compound; space group; system; measured; functional; result
Mg3O5Zn2; C2/m; -; -; SevenNet-0 (machine-learned potential); formation energy -2.18 eV per atom
Cd3HgSTe3; P3m1; P-on-Te substitution (P_Te) (next to 4 Cd), 8.33% P substitution; -; PBEsol; calculated gap between filled and empty levels 0.000 eV
MoW; Cmmm; (100) surface plane, film thickness 7.9 Å; -; PBE; "mean distance to the nearest neighbour 2.664 Å; distance between the film's outermost nuclei 6.069 Å; shortest distance between two atoms 2.633 Å"
2H-SZn; -; (11-20) surface plane, film thickness 5.7 Å; SZn (phase not stated): electron affinity 3.9 eV (300 K); HSE06@PBE; electron affinity 3.05 eV